Compound, Space group, Case, Theory, Remark, Result, experiment
zirconium disilicide(110) surface, Cmcm, "outer planes as cut: Si/Si/Si/Zr at depths of 0.0/0.4/1.1/1.6 Å, axes: 3.7 × 14.8 × 3.7 Å", rev-vdW-DF2, not checked against measurements, work function φ 5.06 eV, ZrSi2 (Cmcm): work function 3.95 eV
ferroelectric orthorhombic hafnium(IV) oxide, -, "interstitial H atom neighboring an interstitial H atom, charge 0, C1 symmetry, atom: one of the defect's two H, with 1 H and 3 Hf as neighbours", r²SCAN, -, on-site force constant along the stiffest axis (all other atoms fixed) 33.7 eV/Å²; on-site force constant along the intermediate principal axis (all other atoms fixed) 3.16 eV/Å²; self-force constant along the softest principal axis with the rest of the lattice frozen 1.29 eV/Å²; harmonic zero-point energy difference (H minus D) 72 meV, -
amorphous SiO2 surface bearing 4.1 OH groups per nm², -, "reaction [C2H3O2]* + WCl5 → Cl* + [C2H3O2]WCl4 at a full inhibitor layer of acetic acid (bound by AcOH + OH* → C2H3O2* + H2O; 3.4 per nm²), less one molecule per cell,, 1.45 nm² cell, gas at 10 Pa", transition-state theory on HSE06-D3(BJ)//r²SCAN+rVV10, not checked against measurements; an unconfirmed saddle; one patch of a glass that a learned potential made; the slab has a lower form; with estimated vibrations, log10[k(400 °C)/s⁻¹] for the adsorbed precursor state reacting -1.0, -
gaseous Ge(OH)4, -, name: tetrahydroxygermane, ωB97M-V//ωB97X-D3(BJ), not checked against measurements, IP_vert 11.93 eV; adiabatic ionisation energy 10.94 eV; adiabatic electron affinity 0.01 eV; first VDE of the corresponding monoanion 2.16 eV, -
amorphous In-Ga-Zn-O (In:Ga:Zn = 3:1:2), -, "Ga atom (neighbours O at 1.83, 1.92, 1.93, 1.98 and 2.17 Å; nearest metal In at 3.09 Å), defect-free, quenched sample 4", HSE06 ΔSCF on r²SCAN geometries, not checked against measurements; a learned potential made the glass, "Ga 2p chemical shift in binding energy, referenced to the average of all Ga sites in the defect-free film 0.03 eV", -
gas-phase ion-pair formation e⁻ + W(CO)(NH3) → W(NH3)⁻ (as loosely held pieces) + CO⁺ + e⁻, -, -, ωB97M-V//ωB97X-D3(BJ), "not checked against measurements; unsure, as CCSD(T) disagrees", thermodynamic threshold (T = 0 K) 15.55 eV, -
bare C54-TiSi2(001), -, "C atom (in CH3; bonded to 3 H, and to Si of the surface) of reacted InMe3 (split into C2H6In (on Si and Ti) and CH3 (on Si)), coverage 0.64 per nm²", r²SCAN ΔSCF on r²SCAN+rVV10 geometries, "its lab check passed, but had no case like this; the thin slab distorts; the surface is metastable, as it has a lower form; other products may be lower", Fermi-referenced C 1s XPS binding energy calibrated to a single measured peak 284.16 eV, -
bare Ru(0001) surface, -, "reaction MoO2Br2 → MoOBr2* + O*, 1.01 nm² cell, gas at 10 Pa", transition-state theory on optB88-vdW//r²SCAN+rVV10, "r2SCAN+rVV10 missed its lab check on sticking probabilities; a higher saddle may lie on the way; a lower path may exist; a structure isn't fully relaxed; other bonds change too; the adsorbed molecule has a nearly broken bond; the product can fall back, so it assumes a further step that takes 1 s; with estimated vibrations", "log10(net TOF / s⁻¹) at 150 °C, without competing reactions -3.7; log10(net TOF / s⁻¹) at 250 °C, without competing reactions -2.4; log10(net TOF / s⁻¹) at 350 °C, without competing reactions -1.9; log10(net TOF / s⁻¹) at 450 °C, without competing reactions -1.6", -
gas-phase dissociative electron attachment e⁻ + GaCl2(OPh) → GaCl(OPh)⁻ + Cl, -, -, PBE0-D3(BJ)//ωB97X-D3(BJ), not checked against measurements, thermodynamic threshold (T = 0 K) 1.09 eV, -
zinc monoxide, -, "Zn-site Mo, charge +4, no free-carrier scattering, 1e20 defects/cm³, 300 K, relaxation-time approximation", HSE06 (partly with r²SCAN force constants) + T-matrix and Boltzmann transport, "the same calculation in r2SCAN missed its lab check on dopants that give free carriers; the defect's scattering is probably a little low; the change in the bonds probably reaches beyond the atoms calculated; rough, as an atom is too loosely held to be harmonic", cut-off frequency below which phonon modes account for 50% of the lattice heat conduction 1.6 THz; phonon mean free path at 50% cumulative thermal conductivity 42 nm, -
solid Cu4(hmds)2(C7H16N3)2 (C7H16N3 has SMILES CCN(CC)C(=[N-])N(C)C), -, "molecular crystal, space group Pc, 2 formula units per primitive cell", rev-vdW-DF2, -, D_calc 1.386 g/cm³; lattice constant along the unique axis 8.846 angstrom, -
polar Pca2₁ phase of Hf0.5Zr0.5O2 with 6.25 cat.% Er and compensating vacancies on 1.56% of O sites, -, "(111) film at 0% biaxial strain, one quasi-random Hf15Zr15Er2O63 cell, single domain, axis 1 the long one and 3 along the polarization as counted from fluorite", LDA, not checked against measurements, "effective piezoelectric coefficient d33,f of a clamped film along the film normal -1.47 pm/V", -
"SiHI2* -> SiHI* + I* on PtSi(011) with Si termination, in the b < a < c setting", -, -, harmonic transition-state theory on rev-vdW-DF2, this method missed its lab check on barriers; the saddle has no imaginary mode on a rigid slab, log10 of the forward rate constant in s⁻¹ at 200 °C 10.9; log10 of the forward rate constant in s⁻¹ at 300 °C 11.2; log10 of the forward rate constant in s⁻¹ at 400 °C 11.4; base-10 logarithm of the per-site reverse rate constant in s⁻¹ at 300 °C and unit coverages 7.4, -
H-terminated Ge(001)-(2×1) except at the reaction site, -, "reaction Ga(CH3)3(g) → Ga(CH3)2* + CH3* (dissociative adsorption) at the two atoms of one dimer (bare Ge and bare Ge), 2.56 nm² cell", HSE06-D3(BJ)//r²SCAN+rVV10 with a ωB97M-V cluster correction, not checked against measurements, reactant adsorption energy (negative if bound) -0.74 eV; reaction energy relative to the separated reactants -2.30 eV, -
α-aluminum(III) oxide, R-3c, "vacancy on the Al sublattice, charge +2, spin 3/2, about C1 symmetry, nucleus: O with 4 Al at 1.86 to 2.06 Å, 2.29 Å from the atom with the most spin", HSE, "a lower, rearranged state exists; the state is in doubt", p-orbital spin population in the atom's PAW sphere 0.129 electrons, -
the gas-phase dissociative ionization e⁻ + SnFBr3 → SnFBr2⁺ + Br + 2 e⁻, -, -, r²SCAN-D4//ωB97X-D3(BJ), not checked against measurements, thermodynamic threshold (T = 0 K) 11.71 eV, -
otherwise H-covered Si(001)-2×1, -, "band of the antisymmetric C-H stretch of CH3 bonded to Ge (2 modes per cell) at the reacting site after the step SiH3CH3(g) → SiH3* + CH3* (at neighbouring atoms of two dimers in one row (bare Ge and bare Ge)), 2.4 nm² cell", rev-vdW-DF2, not checked against measurements; the product may have lower forms, infrared band strength per cell for out-of-plane polarisation 0.4 km/mol, -
ZnInGaO4, R3m, "B on Ga's site, ordered model, charge +2, B relaxed off the site, no free-carrier scattering, 1e20 defects/cm³, 300 K, relaxation-time approximation", HSE06 (partly with r²SCAN force constants) + T-matrix and Boltzmann transport, "the same calculation in r2SCAN missed its lab check on dopants that give free carriers; the defect's scattering is probably a little low; the real, disordered material conducts heat much less well", cut-off frequency below which phonon modes account for 50% of the lattice heat conduction 1.3 THz; phonon mean free path at 50% cumulative thermal conductivity 200 nm, -
free-standing (-101) slab of monoclinic (P21/c) Hf0.5Zr0.5O2 with 8 cation layers, -, "Hf and Zr in alternate planes, with 3 HF taken up on each face per 35 Å² cell", r²SCAN+rVV10, not checked against measurements; sensitive to the arrangement of H; the k-mesh can miss a band edge, average ionization potential of the two surfaces 8.07 eV; electron affinity χ (two-surface average) 3.73 eV; computed energy band gap (counting any surface states) 4.34 eV, -
V_O–N complex near the a-Al2O3/a-InGaZn4O7 interface, -, 2.2 Å into the amorphous InGaZn4O7 from interface 1, HSE, one site in one model; the glass itself may hold the carrier; the passivant doesn't stay bonded at the defect; includes a wider rearrangement of the stack; this method missed its lab check, "ε(+4/+3) − E_VBM, a-InGaZn4O7 0.74 eV", -
bare Cu(111), -, "reaction Mo(NMe2)4 → C8H23MoN4* + H* (by C-H scission; Mo(NMe2)4 = tetrakis(dimethylamido)molybdenum), 0.88 nm² cell", optB88-vdW//r²SCAN+rVV10, r2SCAN+rVV10 missed its lab check on barriers; crowded by its periodic images, activation energy E_a referenced to the adsorbed state 0.78 eV; apparent activation energy relative to the separated reactants -0.63 eV, -
Pt(111) with one Pt atom 2.3 Å below the surface replaced by Ni, -, -, r²SCAN+rVV10 on rescaled rev-vdW-DF2 geometries, "the same calculation in rev-vdW-DF2 missed its lab check on pure metals; magnetic, but relaxed without spin; reference state: magnetic, but relaxed without spin", ΔE_seg (this site minus the equivalent site at 4.6 Å depth) -0.02 eV, -
the gas-phase dissociative ionization e⁻ + SeO(OH)2 → Se(OH)2 + O⁺ + 2 e⁻, -, -, B2GP-PLYP-D3(BJ)//ωB97X-D3(BJ), not checked against measurements, thermodynamic threshold (T = 0 K) 17.71 eV, -
gas-phase abstraction Ru(chd)(CO)3 + OH → Ru(cyclo[CH2CHCHCHCHCH])(CO)3 + H2O, -, "chd: 1,3-cyclohexadiene", ωB97X-D3(BJ), -, C–H interatomic distance for the bond that reacts in the first reactant 1.10 angstrom; MBO of the reacting C–H bond in reactant 1 0.94; Hirshfeld stockholder charge of the first reactant's ruthenium atom 0.28 e; Hirshfeld charge of the reaction-site C atom in the first reactant -0.08 e, -